Simulation summary

According to PBEsol, Sr2Pt3ZnGe4 (space group C222) has a density of electronic states g(E) within roughly 0.4 eV on either side of the Fermi level of 0.420 states/eV per atom.